{"compound": "ordered Mg0.5Zn0.5Te", "space_group": "Cm, no. 8", "system": "Cm-ordered, unlike-pair fraction 54%", "method": "DFT (PBE)", "energy measured from that of the Cm ordering with an unlike-pair fraction of 58% [meV per atom]": 3.152}
{"compound": "ordered HfSe0.75S1.25", "space_group": "P3m1, no. 156", "method": "PBE+D3(BJ)", "energy measured from that of the Cm ordering with an unlike-pair fraction of 58% [meV per atom]": -1.339}
{"compound": "Mg2Zn2S3Se", "space_group": "P1, no. 1", "system": "P1-ordered, unlike-pair fraction 50%", "method": "B3LYP", "remark": "doubtful: it includes the strain energy of another functional's geometry", "energy measured from that of the Cm ordering with an unlike-pair fraction of 58% [meV per atom]": 11.73}